orthorhombic IrSi (Pnma, #62), P_i, another low site, P takes a site of Si and pushes that atom out, P next to 6 Ir and 2 Si, host Si displaced off the lattice sites, 0.14 Å from the nearest ideal Si site
functional: r²SCAN+rVV10 on rescaled r²SCAN geometries
remark: not checked against measurements; the lowest interstitial has a host atom off its site, which may take a high barrier to reach
ΔE without ZPE vs. the lowest-energy r2SCAN site (P next to 6 Ir and 2 Si, host Si off-lattice): 0.06 eV

TiSi2 (Cmcm), interstitial P, another low site, P takes a site of Si and pushes that atom out, P next to 3 Si and 4 Ti, host Si displaced off the lattice sites, 0.35 Å from the nearest ideal Si site
functional: r²SCAN+rVV10 on rescaled r²SCAN geometries
remark: not checked against measurements; the lowest interstitial has a host atom off its site, which may take a high barrier to reach
relative energy above the r2SCAN lowest-energy site, where P has 2 Si and 6 Ti nearest neighbors and host Si atoms are relaxed off their lattice sites, no ZPE: 0.13 eV

orthorhombic MoN (Pnma, #62), Cl_i, another low site, Cl takes a site of N and pushes that atom out, Cl next to 6 Mo and 8 N, host N displaced off the lattice sites, 0.10 Å from the nearest ideal N site
functional: PBEsol on rescaled r²SCAN geometries
remark: not checked against measurements; the small cell strains the interstitial, raising its energy
ΔE without ZPE vs. the lowest-energy r2SCAN site (Cl next to 6 Mo and 7 N, host N off-lattice): 0.49 eV

cubic Pt (Fm-3m, #225), I_i, another low site, I next to 6 Pt, 1.97 Å from the nearest ideal Pt site
functional: PBEsol on rescaled r²SCAN geometries
remark: not checked against measurements; run without spin, though r2SCAN would give the crystal moments; the small cell strains the interstitial, raising its energy
site energy relative to the r2SCAN minimum, I surrounded by 9 Pt with displaced host Pt, ZPE-uncorrected: 0.03 eV

cubic NbC (Fm-3m, #225), Cl_i, another low site, Cl takes a site of C and pushes that atom out, Cl next to 6 Nb and 13 C, host C displaced off the lattice sites, 0.10 Å from the nearest ideal C site
functional: DFT (r2SCAN)
remark: not checked against measurements; the small cell strains the interstitial, raising its energy
ΔE without ZPE vs. the lowest-energy r2SCAN site (Cl next to 6 Nb and 6 C, host C off-lattice): 0.03 eV